the aqueous cleavage of the Ti-O bond of Ti(OH)3-OTi(OH)3 (a cluster model of TiO2) by HF, 4 further explicit waters, etchant at 1 mol/L, a path on which the metal first binds the new group | B3LYP-D4/C-PCM (remark: this method missed its lab check; the metal has fewer neighbors than in many solids, so may react far more easily than its film; the metal may hold too few waters; ωB97M-V's barriers on metals are below measured ones; forms with a further bridge, which can be much lower, were left out) | Gibbs free energy at 25 °C of the upper point relative to the lower point (points taken from the ωB97M-V barrier): 26.8 kJ mol⁻¹
the aqueous cleavage of the Si-N bond of Si(NH2)2-NH in the ring Si(NH2)2NH(SiH2NH)3 (a cluster model of silicon nitride) by acid hydrolysis with H3O⁺, 3 further explicit waters, etchant at 1 mol/L, associative path | B3LYP-D4/C-PCM (remark: this method missed its lab check; probably overstates the barrier, as another protonated group would leave first; ωB97M-V's Si-N barriers are far below those from measured etch rates) | Gibbs free energy at 25 °C of the upper point relative to the lower point (points taken from the ωB97M-V barrier): 70.2 kJ mol⁻¹
the aqueous cleavage of the Hf-N bond of HfF3-NH2 (a cluster model of the oxidised surface of a nitride of Hf) by F⁻, 3 further explicit waters, etchant at 1 mol/L, a path on which the metal first binds the new group | B3LYP-D4/C-PCM (remark: this method missed its lab check; the metal has fewer neighbors than in many solids, so may react far more easily than its film; the metal may hold too few waters; ωB97M-V's barriers on metals are below measured ones) | Gibbs free energy at 25 °C of the upper point relative to the lower point (points taken from the ωB97M-V barrier): 58.8 kJ mol⁻¹
the aqueous cleavage of the Si-H bond of Si(OH)-H on an edge of a ten-atom cage cut from silicon and capped with H, as on a (100) face (a cluster model of silicon) by OH⁻ with N(CH3)4⁺, 3 further explicit waters, etchant at 1 mol/L, its parts already together, associative path | B3LYP-D4/C-PCM (remark: this method missed its lab check) | Gibbs free energy at 25 °C of the upper point relative to the lower point (points taken from the ωB97M-V barrier): 77.0 kJ mol⁻¹
the aqueous oxidation of the Si-P bond of SiH2(OH)-PH2 (a cluster model of phosphorus-doped silicon) by H2O2 with F⁻, 3 further explicit waters, etchant at 1 mol/L, its parts already together, multistep oxidation | B3LYP-D4/C-PCM (remark: this method missed its lab check) | Gibbs free energy at 25 °C of the upper point relative to the lower point (points taken from the ωB97M-V barrier): 70.3 kJ mol⁻¹
the aqueous cleavage of the Si-Si bond of SiF2-Si on an edge of a ten-atom cage cut from silicon and capped with H, as on a (100) face (a cluster model of silicon) by acid hydrolysis with H3O⁺, 3 further explicit waters, etchant at 1 mol/L, associative path | B3LYP-D4/C-PCM (remark: this method missed its lab check; rough, as its top isn't a saddle; probably too high, as the hydronium must stay beside the bond) | Gibbs free energy at 25 °C of the upper point relative to the lower point (points taken from the ωB97M-V barrier): 154.9 kJ mol⁻¹
the aqueous oxidation of the Si-H bond of SiH(NH2)2-H (a cluster model of hydrogen-rich nitride or polysilazane) by HO2⁻, 3 further explicit waters, etchant at 1 mol/L, multistep oxidation | B3LYP-D4/C-PCM (remark: this method missed its lab check; probably overstates the barrier, as another protonated group would leave first) | Gibbs free energy at 25 °C of the upper point relative to the lower point (points taken from the ωB97M-V barrier): 61.5 kJ mol⁻¹
cleavage of the Hf–O bond by aqueous OH⁻ in the Hf(OH)<sub>3</sub>-OHf(OH)<sub>3</sub> cluster model of HfO<sub>2</sub>, 4 further explicit waters, etchant at 1 mol/L, hydrolysis | B3LYP-D4/C-PCM (remark: this method missed its lab check; the metal has fewer neighbors than in many solids, so may react far more easily than its film; the metal may hold too few waters; ωB97M-V's barriers on metals are below measured ones; forms with a further bridge, which can be much lower, were left out) | Gibbs free energy at 25 °C of the upper point relative to the lower point (points taken from the ωB97M-V barrier): 60.0 kJ mol⁻¹
the aqueous cleavage of the Si-O bond of Si(OSiH3)2(NH2)-OSiH3 (a cluster model of silicon oxynitride) by OH⁻, 3 further explicit waters, etchant at 1 mol/L, associative path | B3LYP-D4/C-PCM (remark: this method missed its lab check; probably overstates the barrier, as another protonated group would leave first) | Gibbs free energy at 25 °C of the upper point relative to the lower point (points taken from the ωB97M-V barrier): 40.1 kJ mol⁻¹
Si(OH)<sub>3</sub>-Si(GeH<sub>3</sub>)<sub>3</sub>/OH⁻ etch reaction (SiGe cluster model, Si-Si bond breaking, aqueous), 3 further explicit waters, etchant at 1 mol/L, associative path | B3LYP-D4/C-PCM (remark: this method missed its lab check) | Gibbs free energy at 25 °C of the upper point relative to the lower point (points taken from the ωB97M-V barrier): 68.8 kJ mol⁻¹
Si–O bond-breaking reaction of H<sub>3</sub>PO<sub>4</sub> with the aluminum silicate cluster SiF<sub>3</sub>-OAl(OH)<sub>2</sub>(H<sub>2</sub>O) in water, 3 further explicit waters, etchant at 1 mol/L, associative path | B3LYP-D4/C-PCM (remark: this method missed its lab check; the metal has fewer neighbors than in many solids, so may react far more easily than its film; the metal may hold too few waters; forms with a further bridge, which can be much lower, were left out) | Gibbs free energy at 25 °C of the upper point relative to the lower point (points taken from the ωB97M-V barrier): 51.1 kJ mol⁻¹
aqueous H<sub>3</sub>PO<sub>4</sub> attack breaking the Si-O bond of Si(C<sub>6</sub>H<sub>5</sub>)(OH)<sub>2</sub>-OSiH<sub>3</sub> (cluster model of a low-k dielectric film or a silane monolayer), 3 further explicit waters, etchant at 1 mol/L, associative path | B3LYP-D4/C-PCM (remark: this method missed its lab check) | Gibbs free energy at 25 °C of the upper point relative to the lower point (points taken from the ωB97M-V barrier): 70.1 kJ mol⁻¹
OH⁻-induced Si–Si cleavage of SiF<sub>3</sub>-SiH<sub>2</sub>OH in water (cluster model for Si), 3 further explicit waters, etchant at 1 mol/L, associative path | B3LYP-D4/C-PCM (remark: this method missed its lab check) | Gibbs free energy at 25 °C of the upper point relative to the lower point (points taken from the ωB97M-V barrier): 108.1 kJ mol⁻¹
cleavage of the Zr–O bond by aqueous HF<sub>2</sub>⁻ in the Zr(OH)<sub>3</sub>-OZr(OH)<sub>3</sub> cluster model of ZrO<sub>2</sub>, 1 further explicit water, etchant at 1 mol/L, a path on which the metal first binds the new group | B3LYP-D4/C-PCM (remark: this method missed its lab check; the metal has fewer neighbors than in many solids, so may react far more easily than its film; the metal may hold too few waters; with so few waters the barrier may be far off; ωB97M-V's barriers on metals are below measured ones; forms with a further bridge, which can be much lower, were left out) | Gibbs free energy at 25 °C of the upper point relative to the lower point (points taken from the ωB97M-V barrier): 67.3 kJ mol⁻¹
splitting of the silicon–hydrogen bond of Si(SiH<sub>3</sub>)<sub>3</sub>–H (a cluster mimicking silicon) by the F⁻ anion in water, 1 further explicit water, etchant at 1 mol/L, associative path | B3LYP-D4/C-PCM (remark: this method missed its lab check; with so few waters the barrier may be far off) | Gibbs free energy at 25 °C of the upper point relative to the lower point (points taken from the ωB97M-V barrier): 89.9 kJ mol⁻¹
SiHF<sub>2</sub>-SiH<sub>3</sub> silicon model cluster with its Si-Si bond oxidized by H<sub>2</sub>O<sub>2</sub> + F⁻ in aqueous solution, 3 further explicit waters, etchant at 1 mol/L, its parts already together, multistep oxidation | B3LYP-D4/C-PCM (remark: this method missed its lab check) | Gibbs free energy at 25 °C of the upper point relative to the lower point (points taken from the ωB97M-V barrier): 42.9 kJ mol⁻¹